* Bi3CuS6Sr in Pmc21: r²SCAN shifted to the HSE06 gap n(0) 3.10, clamped-ion dielectric permittivity ε(∞) 9.64, refractive index at a wavelength of 589 nm 3.63, optical birefringence (λ → ∞) 0.279, Δn(589 nm) 0.444, absorption threshold for vertical transitions at α = 1 μm⁻¹ 1.55 eV
* Ag6Br5F in P3m1: r²SCAN+rVV10 shifted to the HSE06 gap n(0) 2.06, clamped-ion dielectric permittivity ε(∞) 4.24, refractive index at a wavelength of 589 nm 2.18, optical birefringence (λ → ∞) 0.125, Δn(589 nm) 0.212, absorption threshold for vertical transitions at α = 1 μm⁻¹ 2.30 eV
* C18H16N4O2S in P1: r²SCAN+rVV10 shifted to the HSE06 gap n(0) 1.82, clamped-ion dielectric permittivity ε(∞) 3.30, refractive index at a wavelength of 589 nm 1.87, optical birefringence (λ → ∞) 0.203, Δn(589 nm) 0.218, V_d 21
* AcGeIrO6 in P-31c: r²SCAN shifted to the HSE06 gap n(0) 2.34, clamped-ion dielectric permittivity ε(∞) 5.47, refractive index at a wavelength of 589 nm 1.94, optical birefringence (λ → ∞) 0.254, Δn(589 nm) 0.846, absorption threshold for vertical transitions at α = 1 μm⁻¹ 1.72 eV
* Cs2NaBi in P63/mmc: r²SCAN+rVV10 shifted to the HSE06 gap n(0) 2.79, clamped-ion dielectric permittivity ε(∞) 7.78, refractive index at a wavelength of 589 nm 2.94, optical birefringence (λ → ∞) 0.162, Δn(589 nm) 0.651, absorption threshold for vertical transitions at α = 1 μm⁻¹ 0.91 eV
* Br8RbTl3 in C2/m: r²SCAN+rVV10 shifted to the HSE06 gap n(0) 1.96, clamped-ion dielectric permittivity ε(∞) 3.83, refractive index at a wavelength of 589 nm 2.08, optical birefringence (λ → ∞) 0.088, Δn(589 nm) 0.106, absorption threshold for vertical transitions at α = 1 μm⁻¹ 2.73 eV
* LaO8P2Rb3 in P-3m1: r²SCAN shifted to the HSE06 gap n(0) 1.62, clamped-ion dielectric permittivity ε(∞) 2.63, refractive index at a wavelength of 589 nm 1.64, optical birefringence (λ → ∞) 0.003, Δn(589 nm) 0.004, V_d 60
* AgNa2O2Rb in Pnnm: r²SCAN shifted to the HSE06 gap n(0) 1.84, clamped-ion dielectric permittivity ε(∞) 3.39, refractive index at a wavelength of 589 nm 1.91, optical birefringence (λ → ∞) 0.084, Δn(589 nm) 0.093, V_d 16
* gamma-cesium lead triiodide: r²SCAN shifted to the HSE06 gap + SOC n(0) 2.38, clamped-ion dielectric permittivity ε(∞) 5.65, refractive index at a wavelength of 589 nm 2.91, optical birefringence (λ → ∞) 0.093, Δn(589 nm) 0.159, absorption threshold for vertical transitions at α = 1 μm⁻¹ 1.43 eV; vs measured: CsPbI3 (phase not stated): refractive index 2.46 (at 435 nm)
* Na3NdS6Tb2 in C2/m: r²SCAN shifted to the HSE06 gap n(0) 2.23, clamped-ion dielectric permittivity ε(∞) 4.96, refractive index at a wavelength of 589 nm 2.34, optical birefringence (λ → ∞) 0.120, Δn(589 nm) 0.149, V_d 15
* F4HgLiTl in P21/m: r²SCAN+rVV10 shifted to the HSE06 gap n(0) 1.79, clamped-ion dielectric permittivity ε(∞) 3.20, refractive index at a wavelength of 589 nm 1.83, optical birefringence (λ → ∞) 0.048, Δn(589 nm) 0.059, V_d 24
* C26H32Cl4N4O2Pt in P-1: r²SCAN+rVV10 shifted to the HSE06 gap n(0) 1.79, clamped-ion dielectric permittivity ε(∞) 3.20, refractive index at a wavelength of 589 nm 1.84, optical birefringence (λ → ∞) 0.222, Δn(589 nm) 0.252, absorption threshold for vertical transitions at α = 1 μm⁻¹ 3.15 eV
* BaLa2MgO5 in Immm: r²SCAN shifted to the HSE06 gap n(0) 1.99, clamped-ion dielectric permittivity ε(∞) 3.96, refractive index at a wavelength of 589 nm 2.03, optical birefringence (λ → ∞) 0.020, Δn(589 nm) 0.021, V_d 35
* CrH2Li2O10P2V in P-1: r²SCAN+U shifted to the HSE06 gap n(0) 1.74, clamped-ion dielectric permittivity ε(∞) 3.03, refractive index at a wavelength of 589 nm 1.76, optical birefringence (λ → ∞) 0.021, Δn(589 nm) 0.022, V_d 41
* CaCl6Co2 in C2/m: r²SCAN+U+rVV10 shifted to the HSE06 gap n(0) 1.71, clamped-ion dielectric permittivity ε(∞) 2.94, refractive index at a wavelength of 589 nm 1.74, optical birefringence (λ → ∞) 0.017, Δn(589 nm) 0.020, V_d 36
* Rb3Nd2SmTe6 in C2/m: r²SCAN+rVV10 shifted to the HSE06 gap n(0) 2.48, clamped-ion dielectric permittivity ε(∞) 6.16, refractive index at a wavelength of 589 nm 2.81, optical birefringence (λ → ∞) 0.168, Δn(589 nm) 0.318, absorption threshold for vertical transitions at α = 1 μm⁻¹ 2.66 eV
* Na2MnHf2Se6 in C2/m: r²SCAN+rVV10 shifted to the HSE06 gap n(0) 2.64, clamped-ion dielectric permittivity ε(∞) 6.98, refractive index at a wavelength of 589 nm 3.07, optical birefringence (λ → ∞) 0.338, Δn(589 nm) 0.721, absorption threshold for vertical transitions at α = 1 μm⁻¹ 2.13 eV
* BiGaS4Sr in P21/m: r²SCAN+rVV10 shifted to the HSE06 gap n(0) 2.66, clamped-ion dielectric permittivity ε(∞) 7.06, refractive index at a wavelength of 589 nm 2.91, optical birefringence (λ → ∞) 0.144, Δn(589 nm) 0.107, absorption threshold for vertical transitions at α = 1 μm⁻¹ 2.62 eV
* LiTiV2O6 in P1: r²SCAN+U shifted to the HSE06 gap n(0) 2.43, clamped-ion dielectric permittivity ε(∞) 5.91, refractive index at a wavelength of 589 nm 2.84, optical birefringence (λ → ∞) 0.157, Δn(589 nm) 0.285, absorption threshold for vertical transitions at α = 1 μm⁻¹ 2.27 eV
* Br3Cl4Nb3Te in P3m1: r²SCAN+rVV10 shifted to the HSE06 gap n(0) 2.58, clamped-ion dielectric permittivity ε(∞) 6.66, refractive index at a wavelength of 589 nm 2.49, optical birefringence (λ → ∞) 0.325, Δn(589 nm) 0.250, absorption threshold for vertical transitions at α = 1 μm⁻¹ 1.59 eV
* O5Rb4Rh in I4: r²SCAN shifted to the HSE06 gap n(0) 2.07, clamped-ion dielectric permittivity ε(∞) 4.27, refractive index at a wavelength of 589 nm 2.51, optical birefringence (λ → ∞) 0.310, Δn(589 nm) 0.691, absorption threshold for vertical transitions at α = 1 μm⁻¹ 2.12 eV
* C4H11GaN2S2 in P21/c: r²SCAN+rVV10 shifted to the HSE06 gap n(0) 1.85, clamped-ion dielectric permittivity ε(∞) 3.42, refractive index at a wavelength of 589 nm 1.89, optical birefringence (λ → ∞) 0.080, Δn(589 nm) 0.088, V_d 31
* C13H10Cl5NO in P-1: r²SCAN+rVV10 shifted to the HSE06 gap n(0) 1.80, clamped-ion dielectric permittivity ε(∞) 3.25, refractive index at a wavelength of 589 nm 1.85, optical birefringence (λ → ∞) 0.304, Δn(589 nm) 0.341, V_d 23
* Ba3Yb2MoO9 in P-3m1: r²SCAN shifted to the HSE06 gap n(0) 2.07, clamped-ion dielectric permittivity ε(∞) 4.28, refractive index at a wavelength of 589 nm 2.13, optical birefringence (λ → ∞) 0.005, Δn(589 nm) 0.008, V_d 22